First-principles data

With HSE12, we obtain for the (010) surface of BaZnO2 (space group Pna21) (7.3 Å film) (remark: doubtful: it includes the strain energy of another functional's geometry) a surface energy of 0.54 J m⁻².